- Ba3P14 [P21/c], (010) surface, ending in half a plane of Ba over P, from the bulk band edges: HSE ionization potential 4.36 eV
- beta-K2SO4-type ZnRb<sub>2</sub>Br<sub>4</sub>(001) surface, Rb-terminated, with 2 Br beneath, from the bulk band edges: r²SCAN+rVV10 ionization potential 6.20 eV
- monoclinic Al<sub>4</sub>InAgSe<sub>8</sub>(001) surface [C2], AgAlSe<sub>2</sub>-terminated, with AlSe beneath, from the bulk band edges: HSE ionization potential 7.15 eV
- orthorhombic In<sub>2</sub>Sr<sub>5</sub>P<sub>6</sub>(100) surface [Pbam], P-terminated, with Sr beneath, from the bulk band edges: r²SCAN+rVV10 ionization potential 3.57 eV
- monoclinic Ga<sub>7</sub>InN<sub>8</sub>(001) surface [Cm], Ga<sub>2</sub>N-terminated, with N beneath, from the bulk band edges: HSE ionization potential 6.45 eV
- monoclinic MgN<sub>3</sub>H<sub>13</sub>B<sub>2</sub>(100) surface [P2<sub>1</sub>/c], terminated by a half-occupied layer of H, with N beneath, from the bulk band edges: HSE ionization potential 5.95 eV
- perovskite BiSrO<sub>3</sub>(010) surface, O-terminated, with O and SrO beneath, from the bulk band edges: r²SCAN ionization potential 4.87 eV
- monoclinic C<sub>15</sub>H<sub>15</sub>Cl<sub>5</sub>Cu<sub>5</sub>N<sub>3</sub>S<sub>3</sub>(010) surface [Cm], H-terminated, with H, CN, C<sub>2</sub>H<sub>2</sub> and Cl beneath, from the bulk band edges: r²SCAN+rVV10 ionization potential 3.20 eV
- cubic AlBa<sub>2</sub>SbO<sub>6</sub>(111) surface [Fm-3m], terminated by a half-occupied layer of Al, with BaO<sub>3</sub> beneath, from the bulk band edges: r²SCAN ionization potential 4.49 eV
- Cs2MnSnTe4 [Fddd], (010) surface, ending in 2 Te over Cs2MnSn, from the bulk band edges: r²SCAN+rVV10 ionization potential 5.08 eV
- orthorhombic BaGeO<sub>3</sub>(100) surface [P2<sub>1</sub>2<sub>1</sub>2<sub>1</sub>], Ge-terminated, with Ba<sub>2</sub>O<sub>6</sub> beneath, from the bulk band edges: r²SCAN ionization potential 6.18 eV
- TiSn2O4 [P42/mbc], (100) surface, ending in Sn (out of SnO2) over 2 O (out of SnO2) and Sn, from the bulk band edges: r²SCAN ionization potential 4.48 eV
- monoclinic Ca<sub>2</sub>P<sub>2</sub>Se<sub>6</sub>(011) surface [P2<sub>1</sub>/c], CaSe-terminated, with Se beneath, from the bulk band edges: HSE ionization potential 6.10 eV
- tetragonal AgBaTeF(101) surface [P4/nmm], Te-terminated, with AgF beneath, from the bulk band edges: HSE ionization potential 5.08 eV
- hexagonal RuMg<sub>2</sub>LiH<sub>7</sub>(10-11) surface [P6<sub>3</sub>/mmc], terminated by H (out of MgH<sub>2</sub>), with MgH (out of MgH<sub>2</sub>), Li (out of LiMgH<sub>3</sub>) and 2 H beneath, from the bulk band edges: r²SCAN ionization potential 5.36 eV
- MgHgS2 [P3m1], (10-10) surface, ending in MgS over HgS, from the bulk band edges: r²SCAN ionization potential 5.87 eV
- triclinic Ge<sub>5</sub>Si<sub>11</sub>(001) surface [P1], terminated by a half-occupied layer of Ge, with Si, Ge and Ge beneath, from the bulk band edges: r²SCAN ionization potential 4.93 eV
- Ge2O3F2 [P-1], (110) surface, ending in O over F (out of GeF), half a plane of F, Ge (out of GeF), Ge, O and O, from the bulk band edges: HSE ionization potential 9.21 eV
- cubic NbCsN<sub>2</sub>(110) surface [Fd-3m], terminated by a half-occupied layer of N, with CsNbN beneath, from the bulk band edges: HSE ionization potential 3.09 eV
- triclinic Cu<sub>3</sub>Cr<sub>4</sub>P<sub>6</sub>O<sub>24</sub>(01-1) surface [P-1], O-terminated, with a half-occupied layer of O, Cu and PO<sub>2</sub> beneath, from the bulk band edges: HSE ionization potential 7.73 eV
- monoclinic K<sub>2</sub>B<sub>12</sub>F<sub>12</sub>(110) surface [C2/c], terminated by 2 F (out of 3 F), with a half-occupied layer of K, F (out of 3 F) and 2 B beneath, from the bulk band edges: HSE ionization potential 7.11 eV
- monoclinic VInF<sub>4</sub>(31-1) surface [C2/c], F-terminated, with F and F beneath, from the bulk band edges: HSE ionization potential 5.44 eV
- alpha-FeP4 [P21/c], (001) surface, ending in P over 2 P and P, from the bulk band edges: HSE ionization potential 5.76 eV
- orthorhombic SrPbO3 [Pnma], (010) surface, ending in SrO over O, from the bulk band edges: HSE ionization potential 5.07 eV